First-principles data

dimerized Si(100)-(2×1) slab bearing one NH2 per dimer along one side of the row and one H per dimer along the other, HfCl4 adsorbed on a full inhibitor layer of butanethiol (bound by BuSH + NH2* → C4H9S* + NH3; 3.4 per nm²), surface cell area 1.18 nm², p = 10 Pa / transition-state theory on HSE06-D3(BJ)//r²SCAN+rVV10 (remark: not checked against measurements; with estimated vibrations) / log10 of the equilibrium fractional coverage by the intact molecule, ignoring reactions (250 °C): -2.9
OH-terminated amorphous Al2O3 (7.2 OH nm⁻²), reaction MoCl5 → MoCl4* + Cl* at a full inhibitor layer of pinacolborane (bound by HBpin + H* → BC6H12O2* + H2; 2.7 per nm²), less one molecule per cell,, surface cell area 1.11 nm², p = 10 Pa / transition-state theory on r²SCAN+rVV10 (remark: not checked against measurements; from a constrained structure, not a true saddle; one patch of a glass that a learned potential made; the product can fall back, so it assumes a further step that takes 1 s; the slab has a lower form; with estimated vibrations) / log10 of the net rate per site in s⁻¹, ignoring competing reactions (250 °C): -6.7 / log10 of the net rate per site in s⁻¹, ignoring competing reactions (400 °C): -8.3 / log10 of the net rate per site in s⁻¹, ignoring competing reactions (550 °C): -9.3
OH-terminated amorphous HfO2 (6.7 OH nm⁻²), reaction O-H* + Hf(NMe2)4 → O-Hf(NMe2)3* + HNMe2 (Hf(NMe2)4 = tetrakis(dimethylamido)hafnium) at a full inhibitor layer of CF3C2H4SH (bound by CF3C2H4SH + OH* → C3H4SF3* + H2O; 3.3 per nm²), less one molecule per cell,, surface cell area 1.19 nm², p = 10 Pa / transition-state theory on optB88-vdW//r²SCAN+rVV10 (remark: not checked against measurements; from a constrained structure, not a true saddle; one patch of a glass that a learned potential made; with estimated vibrations) / log10 of the reverse rate constant in s⁻¹ (250 °C): 7.3
0.50 ML O/Mo(110) in the (2×1) phase (3-fold hollow sites), reaction MoCl5 → MoCl4* + Cl* at a full inhibitor layer of butanethiol (bound by BuSH → C4H9S* + ½ H2; 5.0 per nm²), less one molecule per cell,, 1.82 nm² periodic slab model / rev-vdW-DF2//r²SCAN+rVV10 (remark: not checked against measurements; a product has no bond to the surface, and might desorb; the reference layer relaxed to a lower form) / reaction energy (from the separated reactants to the adsorbed products): -1.26 eV
amorphous WO3 with 4.1 OH per nm² (a model of tungsten's native oxide), carrying the product of MoO2(acac)2 → MoO2(acac)* + acac*, reaction MoO2(acac)* + H2 → (MoO2(acac)·H2)* (with its H-H bond parted), 1.46 nm² periodic slab model / r²SCAN+rVV10 (remark: not checked against measurements; one patch of a glass that a learned potential made; other bonds change too; the path was followed in a higher electronic state; the precursor's own reaction is doubtful) / reaction energy (from the separated reactants to the adsorbed products): -0.46 eV
amorphous MoO3 with 4.1 OH/nm² (model of the native oxide on Mo), reaction O-H* + Ru(EtCp)2 → O-Ru(EtCp)* + EtCpH (Ru(EtCp)2 = bis(ethylcyclopentadienyl)ruthenium) at a full inhibitor layer of 3-hexyne (bound by hexyne + H* → C6H11*; 2.7 per nm²), less one molecule per cell,, 1.46 nm² periodic slab model / rev-vdW-DF2//r²SCAN+rVV10 (remark: not checked against measurements; one patch of a glass that a learned potential made) / reaction energy (from the separated reactants to the adsorbed products): 0.03 eV
β-Si3N4(0001) with 6.0 OH and 6.0 NH per nm², carrying the product of O-H* + Mo(PhEt)2 → O-Mo(PhEt)(PhEt·H)*, H2 adsorbed, surface cell area 1.50 nm², p = 10 Pa / transition-state theory on ωB97M-V//r²SCAN+rVV10 (remark: not checked against measurements; the reference surface relaxed to a lower form; the slab has a lower form) / log10 of the equilibrium fractional coverage by the intact molecule, ignoring reactions (250 °C): -7.6
methylated amorphous SiO2 (a model of SiOCH), with 2.8 Si-CH3 and 1.4 OH per nm², reaction C4H11O3Si* + H2 → Si(nBu)(OH)3 + H* at a full inhibitor layer of butyltrihydroxysilane (bound by Si(nBu)(OH)3 → SiC4H11O3* + H*; 2.8 per nm²), 1.45 nm² cell, gas at 10 Pa / transition-state theory on HSE06-D3(BJ)//r²SCAN+rVV10 (remark: r2SCAN+rVV10 missed its lab check on layers' densities and losses; one patch of a glass that a learned potential made; the slab may have a lower form) / Arrhenius activation energy of the reaction from the adsorbed state (250 °C): 2.59 eV / log10 of the rate constant of the reaction from the adsorbed state in s⁻¹ (250 °C): -14.9 / log10 of the reverse rate constant in s⁻¹ (250 °C): 1.3 / Arrhenius activation energy of desorption of the gaseous product (250 °C): 0.86 eV / log10 of the rate constant of desorption of the gaseous product in s⁻¹ (250 °C): 10.3 / log10 of the reaction probability per collision (250 °C): -27.2
clean (111) facet of Cu, reaction C5H9O2* → C5H9O* + O* at a full inhibitor layer of pivalic acid (bound by tBuCOOH → C5H9O2* + ½ H2; 3.4 per nm²), 1.48 nm² periodic slab model / RPBE//r²SCAN+rVV10 (remark: r2SCAN+rVV10 missed its lab check on layers' densities and losses) / activation barrier: 2.25 eV
clean (0001) facet of Ru, tricarbonyl(trimethylenemethane)ruthenium adsorbed on a full inhibitor layer of imidazole (bound by imidazole → C3H3N2* + ½ H2; 4.4 per nm²), less one molecule per cell,, 1.57 nm² periodic slab model / r²SCAN+rVV10 / shortest distance from the molecule's C to an inhibitor's H: 2.53 Å / height of the precursor's Ru above the undisturbed layer's top heavy atom: 1.3 Å / net Bader charge of the adsorbed molecule: -0.02 e
clean TiN(100) surface, reaction [CH3O3S]* + Ru(tmm)(CO)3 → [CH3O3S]Ru(tmm)(CO)2* + CO (Ru(tmm)(CO)3 = tricarbonyl(trimethylenemethane)ruthenium) at a full inhibitor layer of methanesulfonic acid (bound by MeSO3H → CH3SO3* + ½ H2; 5.6 per nm²), less one molecule per cell,, 1.78 nm² periodic slab model / optB88-vdW//r²SCAN+rVV10 (remark: not checked against measurements; from a constrained structure, not a true saddle; its electronic state is in doubt) / transition-state energy (relative to the separated reactants): 1.02 eV / activation barrier (from the adsorbed state): 1.99 eV
bare Pt(111), reaction Ru(chd)(CO)3 → Ru(chd)(CO)2* + CO* (Ru(chd)(CO)3 = tricarbonyl(1,3-cyclohexadiene)ruthenium), 1.07 nm² cell, gas at 10 Pa / transition-state theory on optB88-vdW//r²SCAN+rVV10 (remark: r2SCAN+rVV10 missed its lab check on sticking probabilities; a higher saddle may lie on the way; an unconfirmed saddle; from a constrained structure, not a true saddle; its electronic state is in doubt; the adsorbed molecule has a nearly broken bond) / Arrhenius activation energy of the reaction from the adsorbed state (250 °C): 0.12 eV / log10 of the rate constant of the reaction from the adsorbed state in s⁻¹ (250 °C): 11.7
bare cubic TaN(100), distorted, reaction EtOH → OEt* + H* (by O-H scission, with the H going to the surface's N; EtOH = ethanol), 1.54 nm² periodic slab model / r²SCAN+rVV10 (remark: a structure isn't fully relaxed; the ideal slab's distortion is peculiar to this cell) / length of the new H-N bond in the product: 1.03 Å
amorphous TiO2 with 4.1 OH per nm² after the reaction O-H* + MoCp2H2 → O-MoH(C5H5)2* + H2, reaction MoH(C5H5)2* + H2 → MoH2(C5H5)* + CpH, surface cell area 1.46 nm², p = 10 Pa / transition-state theory on rev-vdW-DF2//r²SCAN+rVV10 (remark: not checked against measurements; a lower path may exist; one patch of a glass that a learned potential made; the adsorbed and transition states count from slightly different forms of the surface; the reference surface relaxed to a lower form; the surface rearranged as it relaxed; with estimated vibrations) / log10 of the net rate per site in s⁻¹, ignoring competing reactions (150 °C): -16.2 / log10 of the net rate per site in s⁻¹, ignoring competing reactions (250 °C): -12.6 / log10 of the net rate per site in s⁻¹, ignoring competing reactions (350 °C): -10.2 / log10 of the net rate per site in s⁻¹, ignoring competing reactions (450 °C): -8.5
bare W(110), reaction C8H20NSi* → CH2* + C7H18NSi* at a full inhibitor layer of butyl(dimethylamino)dimethylsilane (bound by SiMe2(nBu)(NMe2) → SiC8H20N* + ½ H2; 2.0 per nm²), 1.48 nm² cell / rev-vdW-DF2//r²SCAN+rVV10 (remark: r2SCAN+rVV10 missed its lab check on layers' densities and losses; the products may lie far above their lowest places) / reaction energy (to the adsorbed products): -0.82 eV
wurtzite CoO(0001) with 5.7 bridging OH per nm² (a model of cobalt's native oxide), reaction [C2H3O2]* + MoCl5 → Cl* + [C2H3O2]MoCl4* at a full inhibitor layer of acetic acid (bound by AcOH + OH* → C2H3O2* + H2O; 5.7 per nm²), 1.40 nm² cell, gas at 10 Pa / transition-state theory on r²SCAN+rVV10 (remark: not checked against measurements; from a constrained structure, not a true saddle; its electronic state is in doubt; the adsorbed precursor is ionized, so this holds only at about one per cell; the top may be a constrained point on the way into the layer; with estimated vibrations) / Arrhenius activation energy of the reaction from the adsorbed state (400 °C): 1.06 eV / log10 of the rate constant of the reaction from the adsorbed state in s⁻¹ (400 °C): 4.2 / log10 of the forward rate per site in s⁻¹, ignoring the reverse reaction (400 °C): -2.3
clean (111) facet of Rh, reaction SiMe3(NMe2) → C5H14NSi* + H* (by C-H scission; SiMe3(NMe2) = (dimethylamino)trimethylsilane), 0.99 nm² periodic slab model / optB88-vdW//r²SCAN+rVV10 (remark: r2SCAN+rVV10 missed its lab check on barriers; its electronic state is in doubt; r2SCAN+rVV10's magnetism here may be an artefact) / activation barrier (from the adsorbed state): 0.52 eV / transition-state energy (relative to the separated reactants): -0.74 eV
hydroxylated monoclinic ZrO2(-111), with 4.5 bridging OH per nm², reaction Ru(acac)3 → RuC15H21O6* (in which its C bonds to the surface's O; Ru(acac)3 = tris(acetylacetonato)ruthenium), 1.33 nm² cell, gas at 10 Pa / transition-state theory on HSE06-D3(BJ)//r²SCAN+rVV10 (remark: r2SCAN+rVV10 missed its lab check on sticking probabilities; a lower, reacted state exists; crowded by its periodic images) / log10 of the rate constant of the reaction from the adsorbed state in s⁻¹ (250 °C): 6.0
Si0.5Ge0.5(100)-(2×1), with one H on each dimer atom, reaction Si-H* + Hf(NMe2)4 → Si-NMe2* + HfH(NMe2)3 (Hf(NMe2)4 = tetrakis(dimethylamido)hafnium), 1.22 nm² cell, gas at 10 Pa / transition-state theory on rev-vdW-DF2//r²SCAN+rVV10 (remark: this method missed its lab check on sticking probabilities; an approximate top, which may be no true saddle; one random arrangement of the alloy; with estimated vibrations) / log10 of the rate constant of the reaction from the adsorbed state in s⁻¹ (250 °C): 4.2
clean (0001) facet of Co, reaction HfCl4 → HfCl3* + Cl* at a full inhibitor layer of ethanol (bound by EtOH → C2H5O* + ½ H2; 5.4 per nm²), less one molecule per cell,, surface cell area 1.47 nm², p = 10 Pa / transition-state theory on r²SCAN+rVV10 (remark: not checked against measurements; from a constrained structure, not a true saddle; the inhibitors move aside, over an unknown barrier; the reference layer relaxed to a lower form; the top may be a constrained point on the way into the layer; with estimated vibrations) / log10 of the net rate per site in s⁻¹, ignoring competing reactions (150 °C): -1.4 / log10 of the net rate per site in s⁻¹, ignoring competing reactions (250 °C): -1.2 / log10 of the net rate per site in s⁻¹, ignoring competing reactions (350 °C): -1.2
4H-SiC(0001) with 1 ML of H (one atop each surface Si), (1-ethyl-1,4-cyclohexadiene)(ethylbenzene)ruthenium adsorbed, 0.98 nm² periodic slab model / r²SCAN+rVV10 (remark: crowded by its periodic images; on the hexagonally stacked one of this polytype's two terraces) / change in the cell's dipole moment on adsorption (positive if its positive end points outward): 0.05 e Å / zero-point correction to the adsorption energy: 0.00 eV / harmonic entropy of adsorption (250 °C, 1 bar): -190 J/(mol K)
clean (110) facet of Ta, reaction SiMe3(NMe2) → C5H14NSi* + H* (by C-H scission; SiMe3(NMe2) = (dimethylamino)trimethylsilane), 1.23 nm² periodic slab model / r²SCAN+rVV10 (remark: not checked against measurements) / reaction energy (from the separated reactants to the adsorbed products, with the surface annealed): -2.93 eV